Calculated properties

## amorphous Hf44Zr35Y21 oxynitride with 8% N
r2SCAN+rVV10 results
remark: a learned potential made the glass
Cahill-Pohl minimum thermal conductivity at 300 K: 0.96 W/(m K)
Cahill-Pohl minimum thermal conductivity at high temperature: 1.1 W/(m K)
longitudinal speed of sound: 5.27 km/s
transverse speed of sound: 2.71 km/s